First-principles data

the aqueous cleavage of the Hf-O bond of Hf(OH)3-OTi(OH)3 (a cluster model of doped or mixed HfO2) by HF with H3O⁺, 3 further explicit waters, etchant at 1 mol/L, its parts already together, a path on which the metal first binds the new group by LC-ωPBE-D3(BJ)/SMD//B3LYP-D4 (remark: this method missed its lab check; the metal has fewer neighbors than in many solids, so may react far more easily than its film; the metal may hold too few waters; ωB97M-V's barriers on metals are below measured ones; forms with a further bridge, which can be much lower, were left out) -> log10 of the Eyring rate per bond in s⁻¹ (25 °C, 1 mol/L of preassociated etchant) 0.0
aqueous acid attack by H3O⁺ on cluster-modeled InP (In(OH)2(H2O)-PH2) with hydrolytic In-P bond rupture, reactants plus 6 explicit H2O, etchant conc. 1 M, hydrolysis route by LC-ωPBE-D3(BJ)/SMD//B3LYP-D4 (remark: this method missed its lab check; the change with temperature is unreliable; the metal has fewer neighbors than in many solids, so may react far more easily than its film; the metal may hold too few waters; ωB97M-V's barriers on metals are below measured ones) -> log10 of the Eyring rate per bond in s⁻¹ (80 °C, 1 mol/L of etchant) 3.1, log10 of the Eyring rate per bond in s⁻¹ (160 °C, 1 mol/L of etchant) 4.8
aqueous cleavage of the Si-O bond of Si(OH)3-OH by water (helped by F⁻), 3 additional explicit water molecules, 1 M etchant, associative mechanism by DLPNO-CCSD(T)/CBS//B3LYP-D4 plus ωB97M-V/SMD solvation (remark: this method missed its lab check; the change with temperature is unreliable) -> log10 of the Eyring rate per bond in s⁻¹ (80 °C, 1 mol/L of etchant) -2.4
the aqueous cleavage of the Ti-N bond of TiF3-NH2 (a cluster model of the oxidised surface of a nitride of Ti) by F⁻, 3 further explicit waters, etchant at 1 mol/L, a path on which the metal first binds the new group by DLPNO-CCSD(T)/CBS//B3LYP-D4 plus ωB97M-V/SMD solvation (remark: this method missed its lab check; the change with temperature is unreliable; the metal has fewer neighbors than in many solids, so may react far more easily than its film; the metal may hold too few waters; ωB97M-V's barriers on metals are below measured ones) -> log10 of the Eyring rate per bond in s⁻¹ (80 °C, 1 mol/L of etchant) 4.1
hydrolytic Si–N bond cleavage in the silicon nitride model cluster Si(OH)3–N(SiH3)2 by water with CH₃COOH assistance in the aqueous phase, 3 additional explicit water molecules, 1 M etchant, associative mechanism by PBE0-D3(BJ)/SMD//B3LYP-D4 (remark: this method missed its lab check; the change with temperature is unreliable; ωB97M-V's Si-N barriers are far below those from measured etch rates) -> log10 of the Eyring rate per bond in s⁻¹ (80 °C, 1 mol/L of etchant) -0.6
aqueous hydrolysis of the Si-O bond of Si(OH)3-OPO(OH)2 (a cluster model of phosphosilicate glass) assisted by H3PO4, 3 additional explicit water molecules, 1 M etchant, associative mechanism by LC-ωPBE-D3(BJ)/SMD//B3LYP-D4 (remark: this method missed its lab check; the change with temperature is unreliable) -> log10 of the Eyring rate per bond in s⁻¹ (80 °C, 1 mol/L of etchant) 5.1
HF-induced splitting of WO2(OH)-OWO2OH (WO3 model cluster) at its W–O bond under aqueous conditions, microsolvated with 1 extra explicit H₂O, c(etchant) = 1 mol L⁻¹, new group adds to the metal first by r2SCAN-D4/SMD//B3LYP-D4 (remark: this method missed its lab check; the change with temperature is unreliable; the vibrations don't confirm a saddle; the metal has fewer neighbors than in many solids, so may react far more easily than its film; the metal may hold too few waters; ωB97M-V's barriers on metals are below measured ones; forms with a further bridge, which can be much lower, were left out) -> log10 of the Eyring rate per bond in s⁻¹ (80 °C, 1 mol/L of etchant) 5.5
the aqueous cleavage of the Si-O bond of Si(NH2)3-OSiH3 (a cluster model of silicon oxynitride) by F⁻ with NH4⁺, 3 further explicit waters, etchant at 1 mol/L, its parts already together, associative path by PBE0-D3(BJ)/SMD//B3LYP-D4 (remark: this method missed its lab check; the change with temperature is unreliable; probably overstates the barrier, as another protonated group would leave first) -> log10 of the Eyring rate per bond in s⁻¹ (80 °C, 1 mol/L of preassociated etchant) 2.6
the aqueous cleavage of the Si-O bond of Si(CH3)(OH)2-OSi(OH)3 (a cluster model of a low-k organosilicate) by two HF, 3 further explicit waters, etchant at 1 mol/L, its parts already together, associative path by PBE0-D3(BJ)/SMD//B3LYP-D4 (remark: this method missed its lab check; the change with temperature is unreliable) -> log10 of the Eyring rate per bond in s⁻¹ (80 °C, 1 mol/L of preassociated etchant) 1.0
Ge–Si bond cleavage in Ge(SiH3)(OH)F-SiH3 (a cluster model of SiGe) by OH⁻ in aqueous solution, 3 additional explicit water molecules, 1 M etchant, associative mechanism by LC-ωPBE-D3(BJ)/SMD//B3LYP-D4 (remark: this method missed its lab check; the change with temperature is unreliable; ωB97M-V's barriers for Ge and SiGe are far above those from measured etch rates) -> log10 of the Eyring rate per bond in s⁻¹ (80 °C, 1 mol/L of etchant) -1.5
the aqueous cleavage of the Ga-N bond of Ga(OH)2(H2O)-NHGa(OH)2(H2O) (a cluster model of GaN) by H2SO4, 3 further explicit waters, etchant at 1 mol/L, its parts already together, a path on which the metal first binds the new group by ωB97M-V/C-PCM//B3LYP-D4 (remark: this method missed its lab check; the change with temperature is unreliable; the metal has fewer neighbors than in many solids, so may react far more easily than its film; the metal may hold too few waters; ωB97M-V's barriers on metals are below measured ones; forms with a further bridge, which can be much lower, were left out) -> log10 of the Eyring rate per bond in s⁻¹ (80 °C, 1 mol/L of preassociated etchant) 1.3, log10 of the Eyring rate per bond in s⁻¹ (160 °C, 1 mol/L of preassociated etchant) 3.6
the aqueous cleavage of the Si-H bond of Si(GeH3)F2-H (a cluster model of SiGe) by HF2⁻, 3 further explicit waters, etchant at 1 mol/L, associative path by r2SCAN-D4/SMD//B3LYP-D4 (remark: this method missed its lab check; the change with temperature is unreliable) -> log10 of the Eyring rate per bond in s⁻¹ (80 °C, 1 mol/L of etchant) 8.5
the aqueous cleavage of the Si-C bond of SiF3-CH2Si(OH)3 (a cluster model of SiC or SiCO) by OH⁻, 3 further explicit waters, etchant at 1 mol/L, associative path by PBE0-D3(BJ)/SMD//B3LYP-D4 (remark: this method missed its lab check; the change with temperature is unreliable) -> log10 of the Eyring rate per bond in s⁻¹ (80 °C, 1 mol/L of etchant) -7.5
Ge–O scission in GeH3-OH(aq) by F⁻(aq), 3 additional explicit water molecules, 1 M etchant, associative mechanism by ωB97M-V/C-PCM//B3LYP-D4 (remark: this method missed its lab check; the change with temperature is unreliable; rough, as its top isn't a saddle) -> log10 of the Eyring rate per bond in s⁻¹ (80 °C, 1 mol/L of etchant) -2.5
the aqueous oxidation of the Si-Ge bond of SiH(GeH3)2-GeH3 (a cluster model of SiGe) by H2O2 with HF, 3 further explicit waters, etchant at 1 mol/L, its parts already together, multistep oxidation by PBE0-D3(BJ)/SMD//B3LYP-D4 (remark: this method missed its lab check; the change with temperature is unreliable; ωB97M-V's barriers for Ge and SiGe are far above those from measured etch rates) -> log10 of the Eyring rate per bond in s⁻¹ (80 °C, 1 mol/L of preassociated etchant) -6.7